formula & system & functional & remark & standard deviation over atoms of the initial-state Zn 1s shift [eV] & lowest initial-state Zn 1s binding-energy shift (relative to their mean) [eV] & highest initial-state Zn 1s binding-energy shift (relative to their mean) [eV] \\
\hline
Ga-Zn-O in the amorphous phase (Ga:Zn at. ratio 1:5) & 60 Zn atoms, pristine, quenched model 7 & DFT (r2SCAN) & not checked against measurements; a learned potential made the glass & 0.32 & -0.56 & 1.34 \\